Q: What does r2SCAN+D3(BJ) give for SiN2 (Pa-3) (+1% uniaxial strain along [110])?
A: The calculated E_g^dir is 6.290 eV.

Q: What does DFT (PBEsol) give for Ga4AlAs2Bi3 (Imm2)?
A: The atomic volume is 27.8 Å^3/atom.

Task: estimate the MACE-MPA-0+D3(BJ) (machine-learned potential) result for PbAlBHfSe6 (R3).
Answer: atomic volume 24.4 Å^3/atom

Task: estimate the WC result for Cu3Al (R-3m).
Answer: electronic DOS in a window of about ±0.4 eV centered on the Fermi energy 0.297 states/eV per atom

Q: What does r2SCAN+rVV10+SOC give for Al4In3Sb7 (R3m)?
A: The E_form is -0.21 eV/atom.

Q: What does DFT (LDA) give for SiTe2 (I-42d) (remark: doubtful: it relaxed to a cell whose proportions differ from the given one's by over 8%)?
A: The atomic volume is 30.8 Å^3/atom.

Task: estimate the mBEEF result for Mo2CSi (P6_3/mmc).
Answer: electronic DOS in a window of about ±0.2 eV centered on the Fermi energy 0.572 states/eV per atom

Q: What does r2SCAN+rVV10 give for CaPtSi2 (P63/mmc)?
A: The electronic DOS in a window of about ±0.2 eV centered on the Fermi energy is 0.354 states/eV per atom.

Q: What does MS-PBEl give for AuScF4 (P4/mmm)?
A: The E_form is -2.42 eV/atom.

In the lab, unstrained AlMnGe (Cu2Sb type, P4/nmm) shows an ordered moment of 1.7 μB (for Mn, M(I) site).
Task: estimate the AM05 result for Cu2Sb-type AlMnGe (P4/nmm) (-2% uniaxial strain along [001]).
Answer: electronic DOS in a window of about ±0.2 eV centered on the Fermi energy 0.554 states/eV per atom, DOS spin polarization near E_F -14.40 % and maximum local spin moment 2.061 μB

Q: What does B3PW91 give for GaNaSi (P6_3/mmc)?
A: The calculated VBM–CBM gap is 1.17 eV.

Q: What does PET-OMAD-S (machine-learned potential) give for In2Pt2CdAl (P-4m2)?
A: The E_form is -0.47 eV/atom.

Task: estimate the BEEF-vdW result for AlIr2ZrY (I-4m2).
Answer: E_form -0.83 eV/atom

Q: What does mBEEF give for Al2In4NSbAs4 (Pm) (remark: doubtful: it includes the strain energy of another functional's geometry)?
A: The energy of mixing ΔE_mix (reference states: In4Al2NSb5 and In4Al2NAs5, both in space group Pm) is 21.18 meV/atom.

In experiments on unstrained MnCo2Ge (Fm-3m), the ordered moment is 3.61 μB (for Mn, spin moment, neutron scattering).
Task: estimate the hybrid DFT (HSE06) result for MnCo2Ge (Fm-3m) (-3% biaxial strain in the (001) plane).
Answer: electronic DOS in a window of about ±0.2 eV centered on the Fermi energy 0.369 states/eV per atom, DOS spin polarization near E_F -9.48 %, maximum local spin moment 3.590 μB, strain energy per atom 15.93 meV/atom and mean in-plane stress (negative in compression) -8.030 GPa

Task: estimate the hybrid DFT (HSE06) result for GaInSc2N4 (R3m).
Answer: calculated E_g^dir 2.638 eV

Task: estimate the PET-MAD-S 1.6 (machine-learned potential) result for Cr3Si-type RhNb3 (+1.5% biaxial strain in the (001) plane, other dimensions held) (remark: without LO-TO splitting).
Answer: highest Γ-point phonon frequency 282 1/cm

Task: estimate the DFT (PBEsol) result for W3Mo (Immm) (-1% biaxial strain in the (010) plane).
Answer: atomic volume 15.4 Å^3/atom

Task: estimate the WC result for CuLi4 (I4/mmm).
Answer: electronic DOS in a window of about ±0.2 eV centered on the Fermi energy 0.415 states/eV per atom

Q: What does DFT (LDA) give for Zn2AgNi2Ca (P-3m1) (remark: doubtful: it includes the strain energy of another functional's geometry)?
A: The E_form is -0.12 eV/atom.

Task: estimate the HISS result for Al3InAs4 (Amm2).
Answer: calculated E_g^dir 2.203 eV

Q: What does r2SCAN+D3(BJ)-ATM give for VWSiN (Pmm2)?
A: The atomic volume is 12.0 Å^3/atom.

Q: What does DFT (PBEsol) give for YBa (Cmmm)?
A: The E_form is 0.29 eV/atom.

Task: estimate the DFT (PBEsol) result for Ga6InN7 (R3m).
Answer: atomic volume 11.9 Å^3/atom

Task: estimate the DFT (r2SCAN) result for Cs2RbAsF6 (Fm-3m) (-0.8% uniaxial strain along [110]).
Answer: calculated VBM–CBM gap 4.89 eV

Q: What does MACE-MPA-0 (machine-learned potential) give for Ta4Ti4SiGe3 (Amm2)?
A: The atomic volume is 17.1 Å^3/atom.

Task: estimate the WC result for Al4P3As (R3m) (-1.5% biaxial strain in the (0001) plane, other dimensions held).
Answer: calculated E_g^dir 2.060 eV

Task: estimate the DFT (LDA) result for GaBrI2 (P-1) (at 8 GPa).
Answer: atomic volume 26.1 Å^3/atom

Task: estimate the DFT (PBEsol) result for YCuZn (Cmcm).
Answer: intrinsic resistivity at 300 K 23.7 μΩ cm

Task: estimate the DFT (PBEsol) result for Ga4SrO7 (C2/c) (-0.8% uniaxial strain along [001]).
Answer: strain energy per atom 0.388 meV/atom and tension-positive uniaxial stress -1.089 GPa

When unstrained TaLa3O7 (orthorhombic weberite, Cmcm) is measured, the band gap is 4.6 eV.
Q: What does hybrid DFT (HSE06) give for weberite-type TaLa3O7 (+1% uniaxial strain along [100], other dimensions held)?
A: The calculated E_g^dir is 5.142 eV.

Task: estimate the PET-MAD-S 1.6 (machine-learned potential) result for Ga2InLuN4 (I-4).
Answer: bulk modulus B 156 GPa